Relaxed structures from a DFT study of the reaction Si3H8* → SiH3SiH2SiH2* + H* on Si-terminated PtSi(011) (axes b < a < c) precovered with 6.3 Cl per nm²

They can include metastable forms and reference structures, such as a clean host or a free molecule. Learned potentials proposed many of the starting structures, and made any amorphous part.

A slab (Cl10Pt48Si48), relaxed in rev-vdW-DF2 with the first 48 atoms held:
106
Lattice="13.2958 0 0 -5.9615 11.8844 0 0 0 27.5" pbc="T T F"
Si 6.135 1.099 6
Si 12.101 1.52 6
Si 1.321 4.07 6
Si 7.286 4.491 6
Si -3.494 7.041 6
Si 2.472 7.462 6
Si 4.988 10.012 6
Si -2.342 10.433 6
Pt 3.877 0.831 6.859
Pt 8.06 2.352 6.859
Pt -0.938 3.802 6.859
Pt 3.245 5.323 6.859
Pt 7.544 6.773 6.859
Pt -1.569 8.294 6.859
Pt 2.729 9.744 6.859
Pt 6.912 11.265 6.859
Pt 10.164 0.376 7.21
Pt 1.167 1.826 7.21
Pt 5.35 3.347 7.21
Pt 9.648 4.797 7.21
Pt 0.535 6.318 7.21
Pt 4.834 7.768 7.21
Pt -4.279 9.289 7.21
Pt 0.019 10.739 7.21
Si 7.906 0.108 8.069
Si 10.422 2.658 8.069
Si 3.091 3.079 8.069
Si 5.607 5.629 8.069
Si -1.723 6.051 8.069
Si 0.793 8.601 8.069
Si 6.758 9.022 8.069
Si -4.021 11.572 8.069
Si 4.608 0.151 9.099
Si 7.124 2.701 9.099
Si -0.206 3.122 9.099
Si 2.31 5.672 9.099
Si 8.275 6.093 9.099
Si -2.505 8.643 9.099
Si 3.461 9.065 9.099
Si 5.977 11.615 9.099
Pt 0.567 0.984 9.958
Pt 4.866 2.433 9.958
Pt 9.049 3.955 9.958
Pt 0.051 5.405 9.958
Pt 4.234 6.926 9.958
Pt 8.533 8.376 9.958
Pt -0.58 9.897 9.958
Pt 3.719 11.347 9.958
Pt 6.95 0.47 10.262
Pt 11.162 1.955 10.301
Pt 2.129 3.44 10.299
Pt 6.365 4.924 10.264
Pt -2.689 6.41 10.27
Pt 1.557 7.916 10.285
Pt 5.808 9.385 10.279
Pt -3.277 10.884 10.264
Si 2.846 1.292 11.104
Si 8.924 1.637 11.102
Si -1.962 4.271 11.082
Si 4.121 4.627 11.089
Si 6.529 7.233 11.082
Si -0.69 7.592 11.077
Si 1.739 10.215 11.133
Si 7.774 10.587 11.121
Si -0.463 1.22 12.228
Si -1.647 10.09 12.235
Si 4.407 10.531 12.235
Si 5.532 1.632 12.262
Si 8.021 4.189 12.298
Si 0.723 4.611 12.282
Si 3.22 7.185 12.295
Si 9.198 7.505 12.278
Pt -3.98 9.788 12.893
Pt 0.317 11.232 12.894
Pt 5.672 3.947 13.041
Pt 10.5 0.91 13.126
Pt 1.506 2.386 13.12
Pt 10.035 5.337 13.059
Pt 0.897 6.924 13.075
Pt 5.22 8.354 13.058
Pt 3.593 0.467 13.164
Pt 7.853 1.933 13.161
Pt -1.225 3.397 13.163
Pt 3.01 4.892 13.177
Pt 7.229 6.361 13.174
Pt -1.787 7.811 13.164
Pt 2.473 9.389 13.277
Pt 6.725 10.883 13.272
Si 3.778 2.739 14.106
Si 9.81 3.104 14.118
Si -0.996 5.689 14.113
Si 4.964 6.118 14.113
Si 7.472 8.693 14.104
Si 0.177 9.091 14.095
Si 0.875 0.505 14.499
Si 3.167 11.368 14.518
Cl 7.543 0.575 15.528
Cl -3.417 11.459 15.536
Cl 4.199 2.569 16.123
Cl 9.508 3.369 16.143
Cl -0.612 5.414 16.121
Cl 4.562 6.345 16.123
Cl 7.883 8.389 16.106
Cl -0.325 9.333 16.089
Cl -0.18 1.208 16.15
Cl 4.206 10.681 16.183
